Calculated properties

Q: What does a collision-limit estimate on ωB97M-V//PBE0-D3(BJ) give for the gas-phase reaction AlMe2(NHEt) → AlMe2 + NHEt (remark: not checked against measurements)?
A: The log10 of an upper bound on the high-pressure rate constant in s⁻¹ (200 °C) is -28.8, the log10 of an upper bound on the high-pressure rate constant in s⁻¹ (300 °C) is -20.5 and the log10 of an upper bound on the high-pressure rate constant in s⁻¹ (400 °C) is -14.6.

Task: estimate the rev-vdW-DF2 result for an ordered monolayer of the alcohol C4H10O (R-OH → RO* + ½ H2, R = butyl) on bare Ru(0001) surface (remark: not checked against measurements; a small difference, which magnifies errors).
Answer: reaction energy per added molecule (on going from 3.97 to 4.54 per nm², negative if favourable) -0.8 eV and reaction energy per added molecule (on going from 4.54 to 5.29 per nm², negative if favourable) -0.9 eV

Q: What does vdW-DF2 give for pyridine adsorbed on bare NiSi(010), in the setting Pnma, whose b is the shortest axis (coverage 0.89 × 10¹⁴ cm⁻², molecular state) (remark: not checked against measurements; the thin slab distorts; the surface is metastable, as it has a lower form)?
A: The adsorption energy (negative if bound) is -0.63 eV.

Q: What does r2SCAN ΔSCF on r2SCAN+rVV10 geometries give for a Mo atom (bonded to 6 F, and to O of the surface) of intact adsorbed MoF6 on 0.25 ML O(fcc)/Ir(111)-(2×2) (θ = 0.98 nm⁻²) (remark: its lab check passed, but had no case like this; partly dissociated, with a bond stretched by over 18%; its calibration, in a metal, may not carry over; a bond of the surface opens; less sure for a transition metal in a compound)?
A: The core-level Mo 3d5/2 binding energy (from the Fermi level, calibrated to one measured line) is 231.76 eV.

Q: What does r2SCAN give for substitutional Mg on the Ga site at the Ga-core 30° Shockley partial in gallium(III) arsenide (F-43m, #216) (Burgers vector 1/6⟨112⟩, line along ⟨110⟩, glide plane (111), core structure: glide set, with its core atoms paired along the line, one defect per 16.0 Å of line) (remark: not checked against measurements; includes the potential of a charged line, which depends on the cell)?
A: The transition level above the bulk valence band (+1/-1, at the core) is 0.41 eV.

Task: estimate the ωB97M-V//r2SCAN+rVV10 result for the reaction Mo(CO)6 → Mo(CO)5* + CO at a full inhibitor layer of trichloro(propyl)silane (bound by Si(nPr)Cl3 + H* → SiC3H7Cl2* + HCl; 2.7 per nm²) on non-crystalline Al2O3 with 7.2 surface OH groups per square nanometer (1.11 nm² supercell) (remark: not checked against measurements; a higher saddle may lie on the way; one patch of a glass that a learned potential made; the slab has a lower form).
Answer: transition-state energy (relative to the separated reactants) 2.65 eV and activation barrier (from the adsorbed state) 3.45 eV

Task: estimate the rev-vdW-DF2//r2SCAN+rVV10 result for the etch step (*Si)2(*SiH)Ge(OH) + H2O(g) → (*Si)2Ge(OH)2 + *SiH2 (H2O breaking the Ge-Si dimer bond) on H-terminated Si0.5Ge0.5(100)-(2×1) with one H per dimer atom (attack on the 2.46 Å bond of the Ge with pre-reaction bonds to O (1.81 Å) and Si (2.40, 2.42, 2.46 Å), in a cell of 1.22 nm²) (remark: r2SCAN+rVV10 missed its lab check on barriers; one random arrangement of the alloy).
Answer: activation barrier (from the adsorbed state) 1.38 eV, transition-state energy (relative to the separated reactants) 0.90 eV and reverse barrier 1.17 eV

Q: What does r2SCAN give for an In atom (bonded to 5 O at 2.06 to 2.26 Å) in a-InGaZnO4 cooled at a rate of 3 × 10¹² K/s (melt-quench model no. 2, without defects) (remark: such values missed their lab check, which had only other elements; a learned potential made the glass)?
A: The quadrupole coupling C_Q of ¹¹⁵In is -218 MHz and the field-gradient asymmetry η is 0.83.

Q: What does r2SCAN give for the 3C polytype of SiC (F-43m) with germanium substituting for 3.12% of the silicon at a dopant density of 1.5×10²¹ cm⁻³ (neutral dopants arranged periodically, fixed undoped r2SCAN cell, without spin-orbit interaction) (remark: not checked against measurements)?
A: The number of free carriers per dopant in the host's bands is 0.00.

Q: What does LAK on r2SCAN geometries give for Bi-doped InP (F-43m, 6.25% of P sites substituted, 1.2×10²¹ cm⁻³) (regular array of uncharged dopant atoms, r2SCAN+rVV10-optimized cell of the undoped host, spin-orbit effects omitted) (remark: not checked against measurements)?
A: The band velocity relative to the undoped band's (corrected for the array's band folding, conduction band, at the level that one electron per dopant would reach) is 1.03, the spectral weight kept by the unfolded band (conduction band, at the level that one electron per dopant would reach) is 84 %, the share of the band on Bi (conduction band, at the level that one electron per dopant would reach) is 1.2 % and the share of the band on the replaced atom before doping (conduction band, at the level that one electron per dopant would reach) is 2.6 %.

Q: What does PBEsol give for a (111)-stacked superlattice of perovskite-structured SrTiO3 and SrHfO3 (layers 1 and 3 cation planes thick, unstressed P21/c cell, pseudo-cubic axes ordered a ≤ b ≤ c) (remark: not checked against measurements)?
A: The lattice constant a is 4.020 Å, the lattice constant b is 4.033 Å, the lattice constant c is 4.033 Å, the volume per formula unit is 65.37 Å³, the mean bond angle at the anions that join octahedra is 159.2 degrees and the largest deviation of a cell angle from 90° is 0.1 degrees.

Q: What does DD-PBE0 on HSE06 geometries give for Au on Si's site in diamond cubic Si (Fd-3m) (charge +1, spin 1, about Cs symmetry, nucleus: Si with 3 Si at 2.33 to 2.38 Å and 1 Au at 2.44 Å, 2.44 Å from the atom with the most spin, mean of 2 alike) (remark: the ground state is unsure; the isotropic part lacks core polarization)?
A: The isotropic ²⁹Si hyperfine coupling a is -26.9 MHz and the axial ²⁹Si hyperfine coupling b (A∥ = a + 2b) is -12.0 MHz.

Task: estimate the r2SCAN result for tungsten mononitride (Pm-3m, #221).
Answer: mean Bader charge of W 1.51 e and mean Bader charge of N -1.51 e

Q: What does r2SCAN give for indium at the aluminum position in copper dialuminide (I4/mcm, #140) (remark: not checked against measurements)?
A: The solution energy (against bulk In and bulk Al) is 0.67 eV.

Task: estimate the r2SCAN result for silicon at a substitutional site in cubic diamond (carbon).
Answer: Bader charge of the Si atom (defect charge 0) 3.08 e

Q: What does r2SCAN give for carbon at the oxygen position in quartz (silicon dioxide) (P3221, #154) (charge -2, C1 symmetry, local vibrational mode: the only one, in a phonon gap) (remark: its lab check passed, but had no case like this)?
A: The harmonic wavenumber is 1013 cm-1.